First-principles data

formula & space group & functional & result \\
\hline
TeSeO4 & Pmmn & r²SCAN+rVV10 & heat of formation -0.86 eV/atom \\
Hf₃GaC & Cmcm & DFT-r2SCAN & absorption cross section per particle volume (C_abs/V) for a small sphere immersed in water, 400 to 700 nm 16 μm²/μm³; absorption cross section per particle volume (C_abs/V) for a small sphere immersed in water, 700 to 1350 nm 7.3 μm²/μm³ \\
shandite-type Ni₃Sn₂S₂ & - & DFT-r2SCAN & 3p orbital population per S atom (occupied states) 4.6; sulfur 3p band centre (filled states only, Fermi level at zero) -4.73 eV \\
Ba2Al2S5 & C2/c & r²SCAN+rVV10 shifted to the HSE06 gap & static refractive index n(0) 2.14; optical permittivity ε_opt 4.56; refractive index n (λ = 589 nm) 2.21; long-wavelength birefringence 0.008; double refraction for 589 nm light 0.008; V-number 23 \\
Nd2(HPO3)3·H2O & P21/c & DFT-r2SCAN & conduction-band density-of-states effective mass 8.5 m₀; effective density of states in the conduction band at 300 K 6.3e+20 cm⁻³; energy of the next conduction band above the lowest one 0.00 eV; hole effective mass mh* 25 m₀; hole DOS effective mass 16 m₀; effective density of states at the valence band edge at 300 K 1.6e+21 cm⁻³ \\
NbVO4 & C2 & r²SCAN+U & calculated hydrostatic deformation potential of the lowest direct gap (dE/d ln V) 1.16 eV; log-log slope of magnetic moment versus volume 0.22; bulk modulus 165 GPa \\
MoZn₂Al & P4/mmm & DFT-r2SCAN & heat of formation -0.12 eV/atom \\
CaTe₂O₅ & Pbcn & r²SCAN shifted to the HSE06 gap & direct absorption onset at α = 1 μm⁻¹ 4.11 eV; calculated onset–gap separation (E_onset − E_gap) 0.21 eV; direct absorption onset at α = 10 μm⁻¹ 4.55 eV; direct contribution to the absorption coefficient at 589 nm 0.00 per μm; maximum theoretical PV efficiency for a 0.5-micrometer-thick absorber (direct absorption only) 0.0 % \\